Pb4CdTeSe4 (space group I4/m, No. 87) | M05 | calculated band gap: 1.40 eV
InGa2AsSb2 (space group P3m1), -3.6% biaxial strain in the (0001) plane | PBEsol | calculated band gap: 0.00 eV